Simulation summary

We ran SevenNet-l3i5 (machine-learned potential) on Ta2CrMn3 intermetallic (No. 166) and found that its formation energy per atom is -0.24 eV per atom.

When CaMgGe (calcium magnesium germanide) (No. 129) is calculated with BEEF-vdW (remark: doubtful: it includes the strain energy of another functional's geometry), the formation energy per atom is -0.53 eV per atom.

When an isolated sheet of Be2H3BO5 (No. 1) (1 layer) is calculated with DFT-LDA (remark: doubtful: it includes the strain energy of another functional's geometry), the formation energy per atom is -2.13 eV per atom.

We ran PET-MAD-S 1.6 (machine-learned potential) on Zn5SeTe4 (I-4m2) and found that its formation energy per atom is -0.64 eV per atom.

When IrRh3Al12 intermetallic (No. 44) is calculated with PET-MAD-S 1.6 (machine-learned potential), the formation energy per atom is -0.72 eV per atom.

When HfCu2In intermetallic (No. 225) is calculated with PET-OMAD-S (machine-learned potential), the formation energy per atom is -0.20 eV per atom.

We ran WC on BaSn2Ge (barium tin germanide) (No. 121) (remark: doubtful: it includes the strain energy of another functional's geometry) and found that its formation energy per atom is -0.49 eV per atom.

When CaLu2O4 (calcium lutetium oxide) (No. 63) is calculated with r2SCAN meta-GGA, the formation energy per atom is -3.67 eV per atom.

We ran r2SCAN meta-GGA on Y4Al5Zn intermetallic (No. 38) and found that its formation energy per atom is -0.51 eV per atom.

We ran rev-vdW-DF2 on Ge2TeSe6 (No. 12) and found that its formation energy per atom is -0.07 eV per atom.

When CsKPdH2 (cesium potassium palladium hydride) (No. 107) is calculated with MACE-MPA-0 (machine-learned potential), the formation energy per atom is -0.25 eV per atom.

We ran r2SCAN meta-GGA on U2SiGeO8 (No. 82) (remark: doubtful: it includes the strain energy of another functional's geometry) and found that its formation energy per atom is -3.04 eV per atom.

When La2AgGa2 (P4/mbm) is calculated with PET-OMAD-S (machine-learned potential), the formation energy per atom is -0.56 eV per atom.

When Mg4Hf3ZrNi8 (I4/mmm) is calculated with PET-OMat-S (machine-learned potential), the formation energy per atom is -0.30 eV per atom.

When AgSb3 (silver antimonide) (No. 166) is calculated with r2SCAN meta-GGA, the formation energy per atom is 0.12 eV per atom.

We ran DFT-LDA on Ti3Si5C8 (No. 160) (remark: doubtful: it includes the strain energy of another functional's geometry) and found that its formation energy per atom is -0.14 eV per atom.